TASK on r2SCAN+rVV10 geometries predicts that Mo-site-doped 2H-MoS$_{2}$ (P63/mmc) with an atomic ratio Hf/(Mo + Hf) of 4.17% (7.7×10²⁰ cm⁻³) (ordered uncharged dopants in a bulk layered crystal, r2SCAN+rVV10-optimized lattice of the undoped material, spin-orbit effects ignored) (remark: not checked against measurements; its carriers just fill a band of the ordered array, and might be free in a random alloy) has an energy of the conduction valley at K relative to the valley between Γ and K (undoped host) of -0.072 eV and a change on doping in the energy of the conduction valley at K relative to the valley between Γ and K of 0.031 eV.